1. monoclinic Br5 Cl1 Ta2 Zn1 in Cm, no. 8: rev-vdW-DF2 energy of mixing ΔE$_{mix}$ (reference states: Ta$_{2}$ZnBr$_{6}$ and Ta$_{2}$ZnCl$_{6}$, both in space group C2/m) 12.28 meV per atom